Task: estimate the DFT (r2SCAN) result for a pair of substitutional titanium (replacing copper) and interstitial hydrogen atoms in cubic copper (Fm-3m) (108-site supercell, 4.05 Å apart, sharing 1 host neighbour, H beside 6 Cu) (remark: not checked against measurements).
Answer: binding energy (positive if they attract) 0.028 eV

Task: estimate the rev-vdW-DF2 on r2SCAN+rVV10 geometries result for one Mo atom on an ideal, vacancy-free GaS ML membrane (freestanding) (remark: the same calculation in r2SCAN+rVV10 missed its lab check).
Answer: binding energy (at its deepest site, against the free atom, positive if bound) 3.26 eV